Computed values

compound; space group; system; functional; remark; WF [eV]; experiment
FeTi₂S₄; C2/m; (001) surface plane, d_slab = 5.0 Å; LDA; doubtful; 5.31; -
ordered Hf₀.₂Ti₀.₈N; Immm; (001) surface plane, d_slab = 15.3 Å; PBE; -; 3.07; -
Sb; -; (10-11) film, about 11 Å thick; PBE; doubtful: a label or description may not fit the structure that was computed; 4.51; -
breithauptite (NiSb); P63/mmc; (10-10) surface, 6.9 Å film; r²SCAN; -; 4.79; -
In3Ga2; I4/mmm; (100) surface, 3.4 Å film; PBE; -; 4.02; -
Ni4InSb; P-6m2; (11-20) surface, 8.4 Å film; LDA; -; 4.85; -
phi-AgIn2; I4/mcm; (101) surface, 6.6 Å film; PW91; -; 3.83; -
orthorhombic platinum silicide; -; (010) surface plane, d_slab = 9.1 Å; PBE; -; 4.97; PtSi (Pnma): work function 4.97 eV
PdNi5; P2/m; (001) surface, 18.3 Å film; PBEsol; -; 5.19; -
NiZnGa₄; C2/m; (100) surface plane, d_slab = 10.0 Å; PBEsol; -; 4.30; -
ThB₁₂ (thorium dodecaboride); Fm3̄m; (001) surface plane, d_slab = 3.8 Å; r²SCAN; -; 4.98; -
WGeSi; I4mm; (100) surface plane, d_slab = 8.1 Å; LDA; -; 5.06; -
WN; P63mc; (10-10) surface, 5.1 Å film; PBE; -; 4.91; WN (phase not stated): work function 5 eV
Mo₂CoNi; Pmmm; (110) surface plane, d_slab = 4.3 Å; PBEsol; -; 4.92; -
Pt₄O₄SeS₃; P3m1; two-dimensional (2D) nanosheet, number of layers: 2; PBE; doubtful; 4.27; -
SnPb2Ge3; I-4m2; (100) surface, 6.7 Å film; PBE; -; 4.57; -
TaTe₂ (tantalum ditelluride); P6₃mc; two-dimensional (2D) nanosheet, number of layers: 2; LDA; -; 5.20; -
Co2Cu2Al; I4/mmm; (001) surface, 7.3 Å film; PBEsol; -; 4.41; -
Ta₂VC₃; Immm; (010) surface plane, d_slab = 4.4 Å; PBEsol; -; 3.60; -
CrNbSeS₃; -; two-dimensional (2D) nanosheet; PBEsol; doubtful; 5.38; -
PtPb₄; P4/nbm; (100) surface plane, d_slab = 6.7 Å; r²SCAN; -; 3.59; -
CaPd₂Ge₂; I4/mmm; (100) surface plane, d_slab = 6.5 Å; PBE; -; 3.93; -
NiAl (nickel monoaluminide); -; thin (112̄0)-oriented layer, thickness ≈ 8 Å, indexed as {110} in the underlying cubic cell; PBE; -; 4.29; -
Cu₃Ni; Pm3̄m; (111) surface plane, d_slab = 8.2 Å; PBE; -; 4.86; -
ordered In₀.₅Ga₀.₅Sb; Cm; (010) surface plane, d_slab = 5.7 Å; PBEsol; -; 4.35; -
NbCo₂Al; P4/mmm; (110) surface plane, d_slab = 7.9 Å; PBEsol; -; 4.54; -
ordered PdGe₀.₅Si₀.₅; Pmn2₁; (100) surface plane, d_slab = 3.5 Å; PBE; -; 4.71; -
MoRu₃; P6₃/mmc; (0001) surface plane, d_slab = 6.5 Å; PBEsol; -; 4.96; -
ordered In₀.₅Ga₀.₅Bi; -; thin (001)-oriented layer, approximately 15 Å thick, with As on the outermost Bi sites; LDA; -; 5.13; -
Ta₂NbC₃; Immm; (001) surface plane, d_slab = 18.9 Å; PBEsol; -; 4.26; -
AuCuSn₈; C222; (100) surface plane, d_slab = 6.4 Å; WC; -; 4.03; -
TiPt₃; -; thin (111)-oriented layer, approximately 9 Å thick, with Pd on the outermost Pt sites; vdW-DF-cx; -; 4.98; -